Simulation summary

We ran r2SCAN with the gap of G0W0 from r2SCAN, with independent particles on Zn2SiS4 in I-4 (gap: G0W0, wavelength: 193, period: 100, width: 30, height: 150) and found that its film RI at 193 nm is 3.25 and its thin-film extinction coefficient (k) at λ = 193 nm is 1.35.

We ran PBEsol, with independent particles on Mg5Au4Bi in P4/mmm (gap: HSE06, wavelength: 193, period: 100, width: 30, height: 150) and found that its film RI at 193 nm is 0.86 and its thin-film extinction coefficient (k) at λ = 193 nm is 1.53.

When BaSrZnWO6 in F-43m (gap: G0W0, wavelength: 193, period: 100, width: 30, height: 150) is calculated with r2SCAN with the gap of G0W0 from r2SCAN, with independent particles, the film RI at 193 nm is 2.77 and the thin-film extinction coefficient (k) at λ = 193 nm is 1.17.

We ran r2SCAN+U+rVV10 with the gap of G0W0 from r2SCAN, with independent particles on c-BAs (gap: G0W0, wavelength: 193, period: 100, width: 30, height: 150) and found that its film RI at 193 nm is 4.61 and its thin-film extinction coefficient (k) at λ = 193 nm is 2.04.

We ran r2SCAN with the gap of G0W0 from r2SCAN, with independent particles on Ca3Ti2O7 in Cmcm (gap: G0W0, wavelength: 193, period: 100, width: 30, height: 150) and found that its film RI at 193 nm is 2.48 and its thin-film extinction coefficient (k) at λ = 193 nm is 1.29.

When ferropseudobrookite (FeTi2O5) (gap: HSE06, wavelength: 193, period: 100, width: 30, height: 100) is calculated with r2SCAN+U with the gap of HSE06, with independent particles, the film RI at 193 nm is 2.18 and the thin-film extinction coefficient (k) at λ = 193 nm is 1.12.

We ran r2SCAN, with independent particles on joséite-B (Bi4Te2S) (gap: HSE06, wavelength: 193, period: 100, width: 30, height: 150) and found that its film RI at 193 nm is 0.87 and its thin-film extinction coefficient (k) at λ = 193 nm is 1.37.

We ran r2SCAN with the gap of VASP's G0W0 from r2SCAN, with independent particles on NiTaO4 in I4_1md (gap: G0W0, wavelength: 193, period: 100, width: 30, height: 150) and found that its film RI at 193 nm is 1.53 and its thin-film extinction coefficient (k) at λ = 193 nm is 1.46.

We ran r2SCAN+U, with independent particles on scheelite-type TbCrO4 (gap: own, wavelength: 193, period: 100, width: 30, height: 150) and found that its film RI at 193 nm is 2.41 and its thin-film extinction coefficient (k) at λ = 193 nm is 1.25.

We ran r2SCAN, with independent particles on Cs5K4Au in I4/m (gap: HSE06) and found that its film RI at 193 nm is 0.93 and its thin-film extinction coefficient (k) at λ = 193 nm is 0.13.

We ran PBEsol, with independent particles on Ba8In2Ga in C2/m (gap: HSE06, wavelength: 193, period: 100, width: 30, height: 150) and found that its film RI at 193 nm is 0.58 and its thin-film extinction coefficient (k) at λ = 193 nm is 1.13.

When MnRuAs in P-62m (gap: HSE06, wavelength: 193, period: 100, width: 30, height: 150) is calculated with r2SCAN, with independent particles, the film RI at 193 nm is 1.88 and the thin-film extinction coefficient (k) at λ = 193 nm is 1.82.

When Ho6TaO12 in R-3 (gap: own, wavelength: 193, period: 100, width: 30, height: 150) is calculated with r2SCAN with the gap of VASP's r2SCAN, with independent particles, the film RI at 193 nm is 2.34 and the thin-film extinction coefficient (k) at λ = 193 nm is 0.59.

We ran PBEsol, with independent particles on Ca3Rh4Ga4 in I-43m (gap: HSE06, wavelength: 193, period: 100, width: 30, height: 150) and found that its film RI at 193 nm is 1.31 and its thin-film extinction coefficient (k) at λ = 193 nm is 1.57.

When Ca4CoNi2C5 in C2/m (gap: own, wavelength: 193, period: 100, width: 30, height: 150) is calculated with r2SCAN+rVV10, with independent particles, the film RI at 193 nm is 1.69 and the thin-film extinction coefficient (k) at λ = 193 nm is 1.26.

We ran r2SCAN with the gap of G0W0 from r2SCAN, with independent particles on Sc2GeTe4 in C2/m (gap: G0W0, wavelength: 193, period: 100, width: 30, height: 150) and found that its film RI at 193 nm is 1.17 and its thin-film extinction coefficient (k) at λ = 193 nm is 1.79.